{"formula": "α-cristobalite SiO2(101) at a single-silanol coverage of 4.9 groups/nm²", "case": "etch step (*CH2)SiF3 + HF(g) → *CH3 + SiF4(g) (HF breaking the last Si-C back bond), 1.63 nm² surface cell", "xc": "HSE06-D3(BJ)//r²SCAN+rVV10", "E_LUMO − E_vac of the slab (after the step, any gaseous product desorbed) [eV]": -1.27}